harmonic transition-state theory on r2SCAN+rVV10//rev-vdW-DF2 predicts that Al(CH3)ClF(ads) → AlClF(ads) + CH3(ads) on Al3Ta(110) with Al termination (remark: the same calculation in rev-vdW-DF2 missed its lab check on barriers) has a log10 of the forward rate constant in s⁻¹ at 200 °C of 2.3, a log10 of the forward rate constant in s⁻¹ at 300 °C of 4.0, a log10 of the forward rate constant in s⁻¹ at 400 °C of 5.2, a lg(k_rev/s⁻¹) at 300 °C, site-normalised, unit coverages of 10.6 and a reactive sticking coefficient at 300 °C (log10) of 0.0. harmonic transition-state theory on optB88-vdW//rev-vdW-DF2 predicts that H2O* + O* → 2 OH* on the Al/Co-terminated CoAl(110) surface (remark: the same calculation in rev-vdW-DF2 missed its lab check on barriers; a lower minimum lies just before the saddle) has a base-10 logarithm of the per-site forward rate constant in s⁻¹ at 200 °C and unit coverages of 13.0, a base-10 logarithm of the per-site forward rate constant in s⁻¹ at 300 °C and unit coverages of 13.1 and a base-10 logarithm of the per-site forward rate constant in s⁻¹ at 400 °C and unit coverages of 12.9. harmonic transition-state theory on optB88-vdW//rev-vdW-DF2 gives Al(CH3)F2* → Al(CH3)F* + F* on Mo(321) (remark: the same calculation in rev-vdW-DF2 missed its lab check on barriers) a log10 of the forward rate constant in s⁻¹ at 200 °C of 9.9, a log10 of the forward rate constant in s⁻¹ at 300 °C of 10.5, a log10 of the forward rate constant in s⁻¹ at 400 °C of 10.9, a lg(k_rev/s⁻¹) at 300 °C, site-normalised, unit coverages of 8.8 and a reactive sticking coefficient at 300 °C (log10) of 0.0. harmonic transition-state theory on rev-vdW-DF2 gives the reaction Rh(acac)(cod)* → Rh(CH3C(O)CHC(CH2)O)(cod)* + H* on Rh(211) (acac: acetylacetonate, cod: 1,5-cyclooctadiene) (remark: this method missed its lab check on barriers) a log10 of the forward rate constant in s⁻¹ at 200 °C of 8.6, a log10 of the forward rate constant in s⁻¹ at 300 °C of 9.3, a log10 of the forward rate constant in s⁻¹ at 400 °C of 9.8, a lg(k_rev/s⁻¹) at 300 °C, site-normalised, unit coverages of -1.5 and a reactive sticking coefficient at 300 °C (log10) of 0.0. harmonic transition-state theory on r2SCAN+rVV10//rev-vdW-DF2 gives the reaction SiClN(C(CH3)(NCH(CH3)2))(CH(CH3)2)* → iPr-amd* + SiCl* on Co/Si-terminated CoSi(100) (iPr-amd: N,N'-diisopropylacetamidinate) (remark: the same calculation in rev-vdW-DF2 missed its lab check on barriers; the slab's lower magnetic state isn't used) a log10 of the forward rate constant in s⁻¹ at 200 °C of 10.9, a log10 of the forward rate constant in s⁻¹ at 300 °C of 11.2, a log10 of the forward rate constant in s⁻¹ at 400 °C of 11.4 and a lg(k_rev/s⁻¹) at 300 °C, site-normalised, unit coverages of 8.3. harmonic transition-state theory on r2SCAN+rVV10//rev-vdW-DF2 predicts that SiClI2(ads) → SiI2(ads) + Cl(ads) on Si-terminated NbSi2(10-12) (remark: the same calculation in rev-vdW-DF2 missed its lab check on barriers) has a log10 of the forward rate constant in s⁻¹ at 200 °C of 8.7, a log10 of the forward rate constant in s⁻¹ at 300 °C of 9.4 and a log10 of the forward rate constant in s⁻¹ at 400 °C of 9.9. harmonic transition-state theory on r2SCAN+rVV10//rev-vdW-DF2 predicts that the decomposition of SiF2N(CH3)2* into N(CH3)2* + SiF2* on the Si-terminated (021) facet of TiSi2 in the C49 structure (cell axes a < c < b) (remark: the same calculation in rev-vdW-DF2 missed its lab check on barriers) has a log10 of the forward rate constant in s⁻¹ at 200 °C of 6.3, a log10 of the forward rate constant in s⁻¹ at 300 °C of 7.6, a log10 of the forward rate constant in s⁻¹ at 400 °C of 8.6 and a lg(k_rev/s⁻¹) at 300 °C, site-normalised, unit coverages of 4.5. harmonic transition-state theory on RPBE//rev-vdW-DF2 predicts that the reaction Al(N(CH3)2)* → Al* + N(CH3)2* on Al/Sc-terminated Al3Sc(111) has a log10 of the forward rate constant in s⁻¹ at 200 °C of 3.5, a log10 of the forward rate constant in s⁻¹ at 300 °C of 5.0, a log10 of the forward rate constant in s⁻¹ at 400 °C of 6.1 and a lg(k_rev/s⁻¹) at 300 °C, site-normalised, unit coverages of 10.5. harmonic transition-state theory on rev-vdW-DF2 predicts that CH3CH(CH3)O* → CH3C(CH3)O* + H* on W(110) (remark: this method missed its lab check on barriers) has a log10 of the forward rate constant in s⁻¹ at 200 °C of 5.5, a log10 of the forward rate constant in s⁻¹ at 300 °C of 6.8, a log10 of the forward rate constant in s⁻¹ at 400 °C of 7.7 and a lg(k_rev/s⁻¹) at 300 °C, site-normalised, unit coverages of 4.6. harmonic transition-state theory on optB88-vdW//rev-vdW-DF2 gives AlF2* → AlF* + F* on Ru(0001) (remark: the same calculation in rev-vdW-DF2 missed its lab check on barriers) a log10 of the forward rate constant in s⁻¹ at 200 °C of 2.4, a log10 of the forward rate constant in s⁻¹ at 300 °C of 4.2, a log10 of the forward rate constant in s⁻¹ at 400 °C of 5.5 and a lg(k_rev/s⁻¹) at 300 °C, site-normalised, unit coverages of 11.0. harmonic transition-state theory on rev-vdW-DF2 predicts that the bond-breaking step that turns adsorbed CH3NH2 into adsorbed CH3NH plus hydrogen adatom on Co/Si-terminated CoSi2(110) (remark: this method missed its lab check on barriers) has a log10 of the forward rate constant in s⁻¹ at 200 °C of 4.7, a log10 of the forward rate constant in s⁻¹ at 300 °C of 6.1, a log10 of the forward rate constant in s⁻¹ at 400 °C of 7.1, a lg(k_rev/s⁻¹) at 300 °C, site-normalised, unit coverages of 2.4 and a reactive sticking coefficient at 300 °C (log10) of -0.9. harmonic transition-state theory on optB88-vdW//rev-vdW-DF2 gives splitting of SiCl3N(CH3)2* into N(CH3)2* + SiCl3* on the mixed nickel/silicon-terminated NiSi(111) surface (remark: the same calculation in rev-vdW-DF2 missed its lab check on barriers; only an estimate, as no saddle converged; further bonds break past the saddle) a log10 of the forward rate constant in s⁻¹ at 200 °C of 3.7, a log10 of the forward rate constant in s⁻¹ at 300 °C of 5.4, a log10 of the forward rate constant in s⁻¹ at 400 °C of 6.5, a lg(k_rev/s⁻¹) at 300 °C, site-normalised, unit coverages of -6.2 and a reactive sticking coefficient at 300 °C (log10) of -6.7. harmonic transition-state theory on rev-vdW-DF2 predicts that the reaction H2O* + Cl* → HCl* + OH* on Co(0001) (remark: this method missed its lab check on barriers) has a base-10 logarithm of the per-site forward rate constant in s⁻¹ at 200 °C and unit coverages of 1.3, a base-10 logarithm of the per-site forward rate constant in s⁻¹ at 300 °C and unit coverages of 3.4, a base-10 logarithm of the per-site forward rate constant in s⁻¹ at 400 °C and unit coverages of 4.9 and a lg(k_rev/s⁻¹) at 300 °C, site-normalised, unit coverages of 12.1. harmonic transition-state theory on optB88-vdW//rev-vdW-DF2 gives Al(C2H5)I2* → Al(C2H5)I* + I* on the Al-terminated θ-CuAl2(001) surface (remark: the same calculation in rev-vdW-DF2 missed its lab check on barriers) a log10 of the forward rate constant in s⁻¹ at 200 °C of 10.7, a log10 of the forward rate constant in s⁻¹ at 300 °C of 11.1, a log10 of the forward rate constant in s⁻¹ at 400 °C of 11.3, a lg(k_rev/s⁻¹) at 300 °C, site-normalised, unit coverages of 11.8 and a reactive sticking coefficient at 300 °C (log10) of 0.0. harmonic transition-state theory on optB88-vdW//rev-vdW-DF2 predicts that Ir(CH2CHCH2)3* → Ir(CH2CHCH2)2(CH2CCH2)* + H* on Ir(211) (remark: the same calculation in rev-vdW-DF2 missed its lab check on barriers) has a log10 of the forward rate constant in s⁻¹ at 200 °C of 0.1, a log10 of the forward rate constant in s⁻¹ at 300 °C of 2.3, a log10 of the forward rate constant in s⁻¹ at 400 °C of 3.9, a lg(k_rev/s⁻¹) at 300 °C, site-normalised, unit coverages of -6.3 and a reactive sticking coefficient at 300 °C (log10) of 0.0. harmonic transition-state theory on rev-vdW-DF2 predicts that the reaction Al(C2H5)(acac)* → Al(acac)* + C2H5* on Al/Ir-terminated IrAl(110) (acac: acetylacetonate) (remark: this method missed its lab check on barriers) has a log10 of the forward rate constant in s⁻¹ at 200 °C of 5.4, a log10 of the forward rate constant in s⁻¹ at 300 °C of 7.1, a log10 of the forward rate constant in s⁻¹ at 400 °C of 8.3 and a lg(k_rev/s⁻¹) at 300 °C, site-normalised, unit coverages of 6.1. harmonic transition-state theory on r2SCAN+rVV10//rev-vdW-DF2 gives CH2OH* → HCHO* + H* on the Si-terminated tetragonal WSi2(112) surface (remark: the same calculation in rev-vdW-DF2 missed its lab check on barriers) a log10 of the forward rate constant in s⁻¹ at 200 °C of 4.9, a log10 of the forward rate constant in s⁻¹ at 300 °C of 6.1, a log10 of the forward rate constant in s⁻¹ at 400 °C of 7.0 and a lg(k_rev/s⁻¹) at 300 °C, site-normalised, unit coverages of -0.5. harmonic transition-state theory on rev-vdW-DF2 gives the fragmentation of surface-bound Al(CH3CH(CH3)O)I2 into AlI2 and CH3CH(CH3)O adsorbates on the aluminum-terminated (110) facet of Al3Ti (remark: this method missed its lab check on barriers) a log10 of the forward rate constant in s⁻¹ at 200 °C of 4.5, a log10 of the forward rate constant in s⁻¹ at 300 °C of 6.0, a log10 of the forward rate constant in s⁻¹ at 400 °C of 7.0, a lg(k_rev/s⁻¹) at 300 °C, site-normalised, unit coverages of 9.1 and a reactive sticking coefficient at 300 °C (log10) of 0.0. harmonic transition-state theory on r2SCAN+rVV10//rev-vdW-DF2 predicts that TaI4(ads) → TaI3(ads) + I(ads) on Si-terminated TaSi2(10-12) (remark: the same calculation in rev-vdW-DF2 missed its lab check on barriers) has a log10 of the forward rate constant in s⁻¹ at 200 °C of 12.1, a log10 of the forward rate constant in s⁻¹ at 300 °C of 12.1 and a log10 of the forward rate constant in s⁻¹ at 400 °C of 12.1. harmonic transition-state theory on r2SCAN+rVV10//rev-vdW-DF2 predicts that the bond-breaking step that turns adsorbed HCO into adsorbed CH plus oxygen adatom on Al/Ni-terminated NiAl(110) (remark: the same calculation in rev-vdW-DF2 missed its lab check on barriers) has a log10 of the forward rate constant in s⁻¹ at 200 °C of 6.9, a log10 of the forward rate constant in s⁻¹ at 300 °C of 7.9, a log10 of the forward rate constant in s⁻¹ at 400 °C of 8.6 and a lg(k_rev/s⁻¹) at 300 °C, site-normalised, unit coverages of -1.8. harmonic transition-state theory on RPBE//rev-vdW-DF2 gives the splitting of adsorbed CH2CCH into adsorbed CHCCH and one hydrogen adatom on the silicon-terminated (10-11) plane of hexagonal MoSi2 a log10 of the forward rate constant in s⁻¹ at 200 °C of 7.1, a log10 of the forward rate constant in s⁻¹ at 300 °C of 8.1, a log10 of the forward rate constant in s⁻¹ at 400 °C of 8.8 and a lg(k_rev/s⁻¹) at 300 °C, site-normalised, unit coverages of 6.4. harmonic transition-state theory on optB88-vdW//rev-vdW-DF2 gives splitting of CHCN* into CH* + CN* on the mixed nitrogen/titanium-terminated TiN(100) surface (remark: the same calculation in rev-vdW-DF2 missed its lab check on barriers) a log10 of the forward rate constant in s⁻¹ at 200 °C of -9.8, a log10 of the forward rate constant in s⁻¹ at 300 °C of -5.7, a log10 of the forward rate constant in s⁻¹ at 400 °C of -2.9 and a lg(k_rev/s⁻¹) at 300 °C, site-normalised, unit coverages of 4.0. harmonic transition-state theory on RPBE//rev-vdW-DF2 predicts that the dissociation of adsorbed SiF2CH3 into adsorbed SiFCH3 and adsorbed F on the Ru/Si-terminated (110) surface of CsCl-type RuSi has a log10 of the forward rate constant in s⁻¹ at 200 °C of 4.6, a log10 of the forward rate constant in s⁻¹ at 300 °C of 6.0, a log10 of the forward rate constant in s⁻¹ at 400 °C of 7.0 and a lg(k_rev/s⁻¹) at 300 °C, site-normalised, unit coverages of 10.7. harmonic transition-state theory on r2SCAN+rVV10//rev-vdW-DF2 predicts that the reaction CH2CH(O)CH2NC* → CH2CHCH2NC* + O* on Ni-terminated δ-Ni2Si(100) (axes b < a < c) (remark: the same calculation in rev-vdW-DF2 missed its lab check on barriers) has a log10 of the forward rate constant in s⁻¹ at 200 °C of 7.9, a log10 of the forward rate constant in s⁻¹ at 300 °C of 8.9, a log10 of the forward rate constant in s⁻¹ at 400 °C of 9.5 and a lg(k_rev/s⁻¹) at 300 °C, site-normalised, unit coverages of 1.0.